DFT results

We ran rev-vdW-DF2//r²SCAN+rVV10 on the reaction O-H* + Si2Cl6 → O-Si(SiCl3)Cl2* + HCl (first ligand exchange; SiCl3 = trichlorosilyl) on dried amorphous SiO2, with strained, exposed Si and 1.4 free OH per nm² (1.45 nm² cell) (remark: r2SCAN+rVV10 missed its lab check on barriers; may bind too strongly, as part of the slab is held; one patch of a glass that a learned potential made) and found that its reaction barrier with respect to the adsorbed initial state is 0.89 eV.